crystal & symmetry & case & theory & remark & result \\
\hline
oxidation of the Si–Sn bond in the SiGeSn cluster model SiF3-SnH3 by H2O2 in aqueous solution & - & 3 further explicit waters, etchant at 1 mol/L, multistep oxidation & LC-ωPBE-D3(BJ)/SMD//B3LYP-D4 & this method missed its lab check & ΔG‡(25 °C, largest rise from reactants or any earlier minimum) 76.2 kJ mol⁻¹; log10 of the Eyring rate constant per bond (s⁻¹) at 25 °C and 1 M etchant -0.6 \\
gaseous Ge(OEt)⁻ & - & triplet, anion of: ethoxogermanium & ωB97X-D3(BJ) & - & stockholder (Hirshfeld) charge on Ge -0.53 e; Hirshfeld fragment charge of the ethoxido ligand -0.47 e; Hirshfeld spin population ρ_spin(Ge) 1.78; Hirshfeld spin population ρs(OEt) 0.22 \\
gaseous ZnCl2 & - & - & ωB97X-D3(BJ) & - & net dipole moment 0.03 D \\
wurtzite gallium nitride & P63mc & zinc-for-gallium substitution (Zn_{Ga}), net spin 1 μB at charge 0 and 0 μB at charge -1 & r2SCAN + one-dimensional multiphonon theory with HSE06 coupling & depends on the cell's size; from an extrapolated curve; near or past the s-wave limit, so it only shows fast capture; such values missed their lab check badly, and real capture can be far faster & direct nonradiative multiphonon hole capture cross section at T = 300 K, initial charge state -1 4.1e-13 cm² \\
Al_Zn with added H near the a-Al2O3/a-InGaZn4O7 interface & - & 6.7 Å into the amorphous InGaZn4O7 from interface 1 & HSE06 & one site in one model & M_tot (spin) for charge state +2 0.00 μB \\
quartz (silica) & P3221 & arsenic–fluorine defect pair (As_{Si}–F_{i}), charge +1, spin 1/2, about C1 symmetry, nucleus: As with 4 O at 1.68 to 1.69 Å, part of the defect, 2.35 Å from the atom with the most spin & DD-PBE0 on HSE06 geometries & - & ⁷⁵As nuclear quadrupole coupling constant 36.2 MHz; net spin within the atom's Voronoi cell -0.004 electrons \\
a-Al2O3 (7.2 OH/nm²) & - & reaction [C6H5S]* + MoCl5 → Cl* + [C6H5S]MoCl4 at a full inhibitor layer of benzenethiol (bound by PhSH + OH* → C6H5S* + H2O; 2.7 per nm²), 1.11 nm² cell & r2SCAN+rVV10 & not checked against measurements; one patch of a glass that a learned potential made; the slab has a lower form & net reaction energy with reactants and products at infinite separation -0.71 eV \\
TaNF3_ad + H_ad → TaNF2_ad + HF_ad on TaN(10-11) (ε phase, N-terminated) & - & - & r2SCAN+rVV10//rev-vdW-DF2 & the same calculation in rev-vdW-DF2 missed its lab check; freeing the products takes more than this barrier; probably too high; only an estimate, as no saddle converged; a reactant or product has no intact minimum & Ea relative to separately adsorbed reactants 2.66 eV \\
Si(100)-(2×1) surface with every surface dimer terminated by one I per atom & - & etch step (*Si)2(*SiI)SiI + HI(g) → (*Si)2SiI2 + *SiHI (HI breaking the Si-Si dimer bond), 1.18 nm² cell & r2SCAN+rVV10 & includes the strain of a crowded layer & ZPE correction to the activation energy from the adsorbed state 0.02 eV; ZPVE correction to the saddle-point energy relative to isolated reactants 0.04 eV; ZPE correction to the adsorption energy before reaction 0.02 eV; zero-point correction to ΔEr, infinitely separated reactants to product 0.06 eV \\
amorphous phase of Al2SiO5 & - & reaction Si-O + H2O → Si-OH + H-O of one molecule with one Si-O bond, at one 1.6 Å bond picked as typical, with the attacked Si bonded to 4 O, and the leaving O to 2 Si at an angle of 137° to the bond & r2SCAN+rVV10 & this method missed its lab check on reaction energies; a learned potential made the glass; other bonds change too; the search is unsure in glasses with a metal; the attacked bond doesn't fully break & Gibbs free energy of reaction at 25 °C with each gas at 1 bar 1.34 eV; Gibbs free energy of reaction at 400 °C with each gas at 1 bar 2.01 eV; Gibbs free energy of reaction at 900 °C with each gas at 1 bar 2.87 eV \\
a-InGaZnO4 (6.9 OH/nm²) & - & surface O atom (bonded to H and Ga; accepting an H bond from O; 0.4 Å below the surface's top heavy atom) & HSE06 ΔSCF on r2SCAN+rVV10 geometries & its lab check passed, but had no case like this; one small patch, and a learned potential made the glass; the surface is metastable, as it has a lower form & O 1s BE (vs. E_vac, one-point calibration to experiment) 536.49 eV; O 1s relative binding energy (substrate line set to zero) 1.95 eV \\
non-crystalline In–Ga–Zn oxide with [In]:[Ga]:[Zn] = 2:2:1 & - & O atom (bonded to 1 In and 2 Ga at 1.83 to 2.12 Å), defect-free, quenched sample 4 & r2SCAN & such values missed their lab check; a learned potential made the glass & electric quadrupole coupling constant C_Q of the O-17 nucleus 4.85 MHz; ηQ 0.88 \\
amorphous In-Ga-O with In:Ga = 1:1 & - & O atom (bonded to 3 In and 1 Ga at 1.88 to 2.36 Å), defect-free, quenched sample 3 & HSE06 on r2SCAN geometries & such values missed their lab check; a learned potential made the glass & electric quadrupole coupling constant C_Q of the O-17 nucleus -2.26 MHz \\
nickel adatom on iridium (111) & - & - & transition-state theory on r2SCAN+rVV10 & this method missed its lab check on barriers; functionals disagree on its spin & single-path hopping rate in the most favourable direction at 25 °C 1.3e+08 s⁻¹; single-path hopping rate in the most favourable direction at 100 °C 9.7e+08 s⁻¹; single-path hopping rate in the most favourable direction at 250 °C 9.7e+09 s⁻¹; single-path hopping rate in the most favourable direction at 400 °C 3.5e+10 s⁻¹ \\
untwisted double-layer MoS2 with staggered AbA BcB stacking order & - & under a vertical pressure of 2 GPa, sites lettered from the bottom, anions in capitals & optB86b-vdW & not checked against measurements; sensitive to the choice of valence shells & perpendicular distance between facing atomic planes of neighbouring layers 2.835 Å \\
gas-phase dissociative electron attachment e⁻ + IrMe(CO)4 → IrMe(CO)3⁻ + CO & - & - & B2GP-PLYP-D3(BJ)//ωB97X-D3(BJ) & not checked against measurements & thermochemical threshold at 0 K -0.25 eV \\
LiF (100) surface & - & ligand transfer F* + HCl → Cl* + HF, which hands Cl to a top Li atom (originally bonded to 5 F), 1.18 nm² cell & transition-state theory on RPBE//r2SCAN+rVV10 & r2SCAN+rVV10 missed its lab check on barriers; a lower path may exist & log10 of the rate per vacant site in s⁻¹ for barrier crossing from the gas phase, 1 Torr and 150 °C -5.5; log10 of the rate per vacant site in s⁻¹ for barrier crossing from the gas phase, 1 Torr and 250 °C -3.9; log10 of the rate per vacant site in s⁻¹ for barrier crossing from the gas phase, 1 Torr and 350 °C -2.8 \\
otherwise H-terminated Ge(001)-(2×1) & - & reaction SiH2CH3* → SiH* + CH4(g) (elimination from an adsorbed fragment; the group's CH3 leaves with one of its own H atoms) at the two atoms of one dimer (Ge-SiH2CH3 and Ge-H), 2.56 nm² cell & transition-state theory on rev-vdW-DF2//r2SCAN+rVV10 & not checked against measurements & decadic logarithm of the kinetic constant in 1/s from the starting configuration of the reaction path at 300 °C -9.6; decadic logarithm of the kinetic constant in 1/s from the starting configuration of the reaction path at 400 °C -6.2; decadic logarithm of the kinetic constant in 1/s from the starting configuration of the reaction path at 500 °C -3.7 \\
SiBr2I* → SiBrI* + Br* on the Si-terminated Mo3Si(110) surface & - & - & RPBE//rev-vdW-DF2 & not checked against measurements & ΔE_rxn (species adsorbed separately) 0.03 eV \\
RhCl(CO) adsorbed on Rh(111) & - & - & rev-vdW-DF2 & - & net charge of the adsorbed species by Bader analysis -0.38 e; change in work function due to adsorption of one adsorbate per 1.01 nm² 0.14 eV; highest unscaled harmonic adsorbate frequency ω_max 1819 1/cm \\
titanium nitride & Fm-3m & Ar bound to the N vacancy & RPBE on rescaled r2SCAN geometries & not checked against measurements; the small cell strains the interstitial, raising its energy & log10 of the vacancy concentration per host atom required to trap 50% of the Ar at 100 °C -78.4; log10 of the vacancy concentration per host atom required to trap 50% of the Ar at 400 °C -43.0; log10 of the vacancy concentration per host atom required to trap 50% of the Ar at 800 °C -26.6 \\
amorphous Ga-Zn-O with Ga:Zn = 1:2 & - & Zn atom (neighbours O at 1.91, 1.98, 2.00 and 2.04 Å; nearest metal Zn at 2.73 Å; 3.41 Å from the defect) at interstitial H (charge 0; as H on metal; nearest metals Zn at 1.7 Å, Ga at 1.9 Å, Ga at 2.7 Å, Zn at 2.9 Å and Ga at 2.9 Å) & LAK on r2SCAN geometries & a learned potential made the glass; the structure isn't a minimum in HSE06; this form is never the stable one in HSE06 & site-projected s spin magnetisation (PAW sphere) -0.002 electrons; p spin population ρp inside the atom's PAW sphere -0.001 electrons; d contribution to the atomic spin moment inside the PAW sphere 0.005 electrons \\
gas-phase dissociative electron attachment e⁻ + La(iPrCp)2 → La(iPrCp)⁻ + iPrCp & - & - & B2GP-PLYP-D3(BJ)//ωB97X-D3(BJ) & not checked against measurements; spin-contaminated & thermochemical threshold at 0 K 3.93 eV \\
gaseous NbF5(C2H4) & - & name: (ethylene)pentafluoroniobium & r2SCAN-D4//ωB97X-D3(BJ) & not checked against measurements & ionisation energy (vertical) 11.41 eV; vertical electron affinity 0.92 eV; electron affinity (adiabatic) 2.03 eV; first VDE of the corresponding monoanion 2.78 eV \\